Computed values

[r2SCAN+SOC] SnMn₃ (space group P4mm): magnetic moment = 0.00 μB per atom
[DFT-PBEsol] K2AuCuS2 (space group C2/m), on the lattice of K2AuCuSe2 (remark: without LO-TO splitting): maximum zone-center phonon frequency (no LO-TO splitting) = 391 cm⁻¹
[DFT (LDA)] SrPdSb (space group P-6m2): bulk modulus B = 62 GPa
[DFT-PBEsol] ZnLa₂Ca (space group P4/mmm): formation enthalpy = -0.10 eV per atom